At the r2SCAN meta-GGA level, the B2 TlLi (110) surface (thickness t = 12.1 Å) (remark: doubtful) shows a DOS near E$_F$ (about ±0.2 eV) of 0.351 states/eV per atom. According to r2SCAN+D3(BJ), a nanosheet of V$_2$Se$_3$ in C2/m (1 monolayer) (remark: doubtful: the average over energy may be far from the value at the Fermi level itself, and can even change the other way) has a DOS near E$_F$ (about ±0.2 eV) of 0.363 states/eV per atom. According to r2SCAN+rVV10, the Co$_7$V$_3$ (100) surface in C2/m (thickness t = 18.6 Å) (remark: doubtful: the cells may be in different spin or electronic states, so their differences needn't come from the stated change) has a DOS near E$_F$ (about ±0.2 eV) of 0.900 states/eV per atom. At the r2SCAN meta-GGA level, the Zn$_4$Ru (110) surface in I4/m (thickness t = 17.7 Å) shows a DOS near E$_F$ (about ±0.2 eV) of 0.289 states/eV per atom. According to GGA-PBEsol, Ta$_2$TiGe$_3$Si$_3$ in C2 has a DOS near E$_F$ (about ±0.2 eV) of 0.250 states/eV per atom. According to vdW-DF2, Al$_2$CuNiCo in P3m1 has a DOS near E$_F$ (about ±0.2 eV) of 0.606 states/eV per atom. At the r2SCAN+rVV10 level, the CoNbB$_2$ (010) surface in Pnma (thickness t = 7.9 Å) shows a DOS near E$_F$ (about ±0.2 eV) of 0.529 states/eV per atom. According to r2SCAN meta-GGA, Ag2CuSnSe4 in I-4 has a DOS near E$_F$ (about ±0.2 eV) of 0.630 states/eV per atom. At the r2SCAN+SOC level, the (110) surface of HfTaC2 in P4/nmm (11.3 Å film) (remark: doubtful) shows a DOS near E$_F$ (about ±0.2 eV) of 0.254 states/eV per atom. At the HISS level, a (001)-oriented film of Sn$_6$Fe$_4$Y (roughly 9 angstroms thick, using the ordered phase's crystallographic axes, outermost tin atoms replaced by germanium) shows a DOS near E$_F$ (about ±0.2 eV) of 0.232 states/eV per atom, a DOS spin polarization near E$_F$ of 17.94 % and a maximum atom-resolved spin moment of 2.974 μB. At the r2SCAN+SOC level, the MoW$_2$Ta (010) surface in Imm2 (thickness t = 11.2 Å) shows a DOS near E$_F$ (about ±0.2 eV) of 0.581 states/eV per atom. According to N12, a 2D sheet of Zr2SSeTe2 in Pm (4 monolayers) has a DOS near E$_F$ (about ±0.2 eV) of 0.194 states/eV per atom. According to r2SCAN meta-GGA, the Ni$_2$Pt$_5$Co$_2$Fe (110) surface in P4/mmm (thickness t = 3.8 Å) has a DOS near E$_F$ (about ±0.2 eV) of 0.860 states/eV per atom, a DOS spin polarization near E$_F$ of -62.06 % and a maximum atom-resolved spin moment of 3.473 μB. At the r2SCAN meta-GGA level, the GaY$_3$Se$_2$ (010) surface in Immm (thickness t = 11.5 Å) shows a DOS near E$_F$ (about ±0.2 eV) of 0.277 states/eV per atom. At the r2SCAN meta-GGA level, the AlCu$_4$Y$_5$ (101) surface in P4/mmm (thickness t = 10.1 Å) (remark: doubtful) shows a DOS near E$_F$ (about ±0.2 eV) of 0.796 states/eV per atom. According to GGA-PBEsol, the BiHgAs (11$\bar{2}$0) surface in R3m (thickness t = 4.0 Å) (remark: doubtful) has a DOS near E$_F$ (about ±0.2 eV) of 0.520 states/eV per atom. According to HISS+SOC, Ir2Rh3 in P21/m has a DOS near E$_F$ (about ±0.2 eV) of 0.779 states/eV per atom. At the HISS level, the (101) surface of Ti5WCo4 in P4/mmm (11.8 Å film) shows a DOS near E$_F$ (about ±0.2 eV) of 0.524 states/eV per atom. According to rev-vdW-DF2, the (110) surface of Ta5W4Ru in P4/mmm (9.0 Å film) has a DOS near E$_F$ (about ±0.2 eV) of 0.798 states/eV per atom. According to HISS, the PtCuSb (001) surface in Cmce (thickness t = 12.9 Å) has a DOS near E$_F$ (about ±0.2 eV) of 0.403 states/eV per atom. According to EV93, the In$_2$Sc$_2$S (11$\bar{2}$0) surface in R$\bar{3}$m (thickness t = 3.5 Å) has a DOS near E$_F$ (about ±0.2 eV) of 1.192 states/eV per atom. According to r2SCAN meta-GGA, a (110)-oriented film of AlCuNiTi (approx. thickness 8 Å, Pt instead of the outermost Al) has a DOS near E$_F$ (about ±0.2 eV) of 0.777 states/eV per atom. At the MS-B86bl level, the (11-20) surface of RhSn in P63/mmc (7.8 Å film) shows a DOS near E$_F$ (about ±0.2 eV) of 0.377 states/eV per atom. At the r2SCAN+SOC level, the ZnIr$_3$V$_2$ (110) surface in P4/mmm (thickness t = 7.9 Å) shows a DOS near E$_F$ (about ±0.2 eV) of 0.926 states/eV per atom. According to optB86b-vdW, the InRh$_2$Ba (11$\bar{2}$0) surface in R$\bar{3}$m (thickness t = 11.5 Å) has a DOS near E$_F$ (about ±0.2 eV) of 0.681 states/eV per atom. According to HISS, PdCu3 in P63/mmc has a DOS near E$_F$ (about ±0.2 eV) of 0.222 states/eV per atom. According to WC, the AlAg$_2$ (100) surface in P4/nmm (thickness t = 7.1 Å) (remark: doubtful) has a DOS near E$_F$ (about ±0.2 eV) of 0.410 states/eV per atom. According to r2SCAN meta-GGA, the ZnNiCaSr (11$\bar{2}$0) surface in R3m (thickness t = 4.2 Å) has a DOS near E$_F$ (about ±0.2 eV) of 0.423 states/eV per atom. According to r2SCAN+rVV10, the (010) surface of CrRh2 in Cmcm (20.5 Å film) has a DOS near E$_F$ (about ±0.2 eV) of 1.107 states/eV per atom. According to r2SCAN meta-GGA, a (110)-oriented film of Co$_5$Ir$_4$ (≈11-Å-thick layer, film plane {100} in the underlying cubic frame) has a DOS near E$_F$ (about ±0.2 eV) of 1.103 states/eV per atom, a DOS spin polarization near E$_F$ of -24.52 % and a maximum atom-resolved spin moment of 2.107 μB. According to GGA-PBEsol, a (110) film of CaHg (about 10 Å thick) has a DOS near E$_F$ (about ±0.2 eV) of 0.752 states/eV per atom. According to rVV10, a sheet of HfTi2Te6 in P-31m (4 layers) has a DOS near E$_F$ (about ±0.2 eV) of 0.489 states/eV per atom.